First-principles data

Formula & Symmetry & System & Functional & Remark & Result & measured \\
\hline
W2MoReSe4S4 & - & sheet & DFT-r2SCAN & doubtful: it includes the strain energy of another functional's geometry & ΔH$_f$ -0.6 eV/atom & - \\
Zr$_4$C$_3$N & Pm$\bar{3}$m, No. 221 & - & rev-vdW-DF2 & - & V/N 13 A^3/atom & - \\
thorium oxide selenide (ThOSe) & P4/nmm, No. 129 & As-on-Se substitution, site fraction 1/8 & r2SCAN+rVV10 & - & energy of substitution 2.7 eV & - \\
Zr3S4Se2 & - & sheet & DFT-PBEsol & - & unit-cell parameter a 3.670 Å; unit cell dimension b 19.03 Å; thickness between the outermost atoms 3.280 Å & - \\
TiGa3 & - & (100) film, about 8 Å thick, with Si for the outermost Ga & DFT-PBE & - & computed bandgap energy 0.0 eV & - \\
plumbous fluoride (PbF$_2$) & R$\bar{3}$m, No. 166 & biaxially strained by -3% in the (111) plane & r2SCAN+rVV10 & - & computed largest spacing between adjacent energy levels near the Fermi level 4.843 eV; computed ε(lowest unoccupied) − ε(highest occupied) 4.843 eV & unstrained PbF2 (phase not stated): band gap 5.8 eV (300 K) \\
ordered Ba$_{0.5}$Ca$_{0.5}$Ga$_2$P$_2$ & P$\bar{3}$m1, No. 164 & (11$\bar{2}$0) face, film 5.9 angstroms in thickness & revPBE & - & computed bandgap energy 0.0 eV & - \\
SnHgNa$_2$ & F$\bar{4}$3m, No. 216 & (110) face, film 5.1 angstroms in thickness & PET-MAD-S 1.6 (machine-learned potential) & - & surface energy σ 0.3 J m⁻² & - \\